Computed values

## bare Mo(110) surface, surface Mo atom (bonded to 10 Mo, and to Cl of the adsorbate; level with the adsorbate-free surface's top heavy atom; one of 8 alike) beside reacted MoOCl4 (split into ClMoO (on Mo) and 3 × Cl (on Mo)), adsorbate coverage of 0.89 per nm²
r2SCAN on r2SCAN+rVV10 geometries results
remark: other products may be lower
ground-state partial charge on Mo from Bader analysis: 0.16 e
q$_{Bader}$(Mo) with the core hole (hole charge included): -0.27 e
range of initial-state Mo 3d5/2 core-level shifts among like atoms (max − min): 0.14 eV